Simulation summary

crystal	space group	method	remark	result
Nb2O12P3	C2/c	r2SCAN	-	width of the hyperbolic frequency range 0.14 eV; avg. Im ε_inter for λ from 800 to 2500 nm 1.5
NRuZr3	Cmcm	r2SCAN	-	V_zz(Ru) 7.08 ×10²¹ V/m²; EFG asymmetry parameter η at the Ru site 0.79; unsigned quadrupole coupling constant (QCC) of Ru 78.8 MHz; highest pure quadrupole resonance frequency of ruthenium 21.6 MHz; V_zz(N) 0.54 ×10²¹ V/m²; EFG asymmetry parameter η at the N site 0.76
PS5Sc7	Cmcm	r2SCAN	-	cell volume per atom 18.2 Å³ per atom
AuTc(PO4)2	P-1	r2SCAN	-	electron effective mass at 13° from [10−1] 3.4 mₑ; electron effective mass at 16° from the normal to the ac plane 5.6 mₑ; electron effective mass at 27° from [101] 14 mₑ
Pb4Pt	P4/nbm	r2SCAN	-	unscreened plasma energy of the conduction electrons 4.81 eV; lowest principal unscreened plasma frequency 4.68 eV; localized surface plasmon resonance quality factor −ε_1/ε_2 at 633 nm 0.78; total solar absorptance of an opaque surface 29 %; daylight transmittance of a 10 nm film 24 %; avg. Im ε_inter for λ from 800 to 2500 nm 59
AlGa2MgPd4	R-3m	r2SCAN	-	N_4d(E_F) of Pd in states/(eV·Pd atom) 0.21; N_4s(E_F) of Ga in states/(eV·Ga atom) 0.088; N_4p(E_F) of Ga in states/(eV·Ga atom) 0.37; N_3p(E_F) of Al in states/(eV·Al atom) 0.25
SnGe7Te8	R3m	r2SCAN+rVV10	-	per-atom electron population of the occupied Te(5s) states 1.8; normalized first moment of the occupied Te 5s projected density of states about the VBM -11.73 eV; per-atom electron population of the occupied Te(5p) states 4.1; normalized first moment of the occupied Te 5p projected density of states about the VBM -3.37 eV
Sr2ZnAsP	Cmc21	r2SCAN+rVV10	-	valence-band separation E_v1 − E_v2 0.18 eV
Ga4Sc2Zr	I4/mmm	r2SCAN	-	interband part of Im ε(ω) at a photon energy of 3 eV 15; interband part of Im ε(ω) at a photon energy of 5 eV 12
Cl6HgRbRh	P312	r2SCAN+rVV10	-	nearest-neighbour bond length d(Rh–Cl) 2.34 angstrom; nearest-neighbour bond length d(Hg–Cl) 2.68 angstrom; nearest-neighbour bond length d(Rb–Cl) 3.22 angstrom
CaMo2O10P2	C2/c	r2SCAN+U	-	average volume of calcium atoms by Bader partitioning 12.6 Å³; average volume of molybdenum atoms by Bader partitioning 11.2 Å³; average volume of phosphorus atoms by Bader partitioning 2.7 Å³; average volume of oxygen atoms by Bader partitioning 13.9 Å³
IrPd2Zn3	P4/mmm	r2SCAN	metallic, and in good metals electrons carry most of the heat	Pugh's ratio B/G 2.86; longitudinal acoustic velocity 4.69 km/s; transverse sound velocity 2.29 km/s; average sound velocity 2.57 km/s; Debye temperature 320 K; minimum lattice thermal conductivity κ_min 0.90 W/mK
NiSb2Sc6	P-62m	r2SCAN	-	modulus of the Ni atomic spin moment with SO coupling 0.27 μB; total spin magnetic moment with spin-orbit coupling 4.30 μB per formula unit
Cl5KPbSn	C2/c	r2SCAN+rVV10	-	V_zz(K) 1.41 ×10²¹ V/m²; EFG asymmetry parameter η at the K site 0.20; unsigned quadrupole coupling constant (QCC) of K 2.06 MHz; highest pure quadrupole resonance frequency of potassium 1.04 MHz; V_zz(Pb) 15.3 ×10²¹ V/m²; EFG asymmetry parameter η at the Pb site 0.67
As2Hg	C2/m	r2SCAN+rVV10	-	distance between nearest arsenic atoms 2.47 angstrom; nearest-neighbour bond length d(Hg–As) 2.62 angstrom
Y8C4O3	C2/m	r2SCAN	-	stiffness matrix element C11 241 GPa; stiffness matrix element C12 64.5 GPa; stiffness matrix element C13 66.9 GPa; stiffness matrix element C22 225 GPa; stiffness matrix element C23 66.6 GPa; stiffness matrix element C33 238 GPa
YMgIn2	P4/mmm	r2SCAN	-	avg. Im ε_inter for λ from 800 to 2500 nm 23
Sb2TaZr5	I4/mcm	r2SCAN	-	interband part of Im ε(ω) at a photon energy of 0.5 eV 50; interband part of Im ε(ω) at a photon energy of 0.75 eV 45; interband part of Im ε(ω) at a photon energy of 1 eV 42; interband part of Im ε(ω) at a photon energy of 1.25 eV 32; interband part of Im ε(ω) at a photon energy of 1.5 eV 28; interband part of Im ε(ω) at a photon energy of 2 eV 21
CHf6O	P-31c	r2SCAN	-	ω_p 1.77 eV; root mean square (RMS) electron velocity on the Fermi surface 3.24 ×10⁵ m/s; product of resistivity and mean free path 52.8 ×10⁻¹⁶ Ω m²; min. plasma freq. 1.53 eV; ω_p,max 2.18 eV; ρλ product along the best axis 36.8 ×10⁻¹⁶ Ω m²
Ca2Rh12Si7	P-3	r2SCAN	-	per-atom electron population of the occupied Rh(4d) states 8.4; Rh 4d-band center vs. E_F (occupied states) -2.77 eV; per-atom electron population of the occupied Si(3p) states 2.7; Si 3p-band center vs. E_F (occupied states) -4.02 eV
Au8InSb2	P-1	r2SCAN	-	unsigned quadrupole coupling constant (QCC) of Sb 94.8 MHz; highest pure quadrupole resonance frequency of antimony 28.0 MHz
MnRh5Zn6	Immm	r2SCAN	-	per-atom electron population of the occupied Mn(3d) states 5.5; Mn 3d-band center vs. E_F (occupied states) -3.33 eV; per-atom electron population of the occupied Rh(4d) states 8.8; Rh 4d-band center vs. E_F (occupied states) -2.13 eV; per-atom electron population of the occupied Zn(3d) states 10; Zn 3d-band center vs. E_F (occupied states) -6.99 eV
SrAu2GaSn	P4/nmm	r2SCAN	-	width of the hyperbolic frequency range 0.00 eV; avg. Im ε_inter for λ from 800 to 2500 nm 35
C19H16N4O	Cc	r2SCAN+rVV10 shifted to the HSE06 gap	-	threshold energy for direct absorption of 1 per micrometer 3.66 eV; theoretical excess of the optical onset over the energy gap 0.00 eV; threshold energy for direct absorption of 10 per micrometer 3.69 eV; direct contribution to the absorption coefficient at 589 nm 0.00 per μm; photovoltaic efficiency limit of a 0.5 μm film from direct optical transitions 0.7 %